Calculations on ZnTa₂O₆ (Imm2) with r²SCAN yield a strongest infrared line of 548 cm-1, a strongest infrared line's intensity of 2148 km/mol, a total infrared intensity of 15884 km/mol and a highest polar longitudinal frequency of 953 cm-1.
With r2SCAN+rVV10, we obtain for RuOF₂ (Immm) a net magnetic moment of 0.00 μB per atom.